Calculated properties

When a neutral silicon-on-magnesium antisite (Si<sub>Mg</sub>) in orthorhombic MgSiN<sub>2</sub> (32-atom supercell, elemental reference states) is calculated with DFT-r2SCAN, the ΔE<sub>f</sub> is 4.8 eV.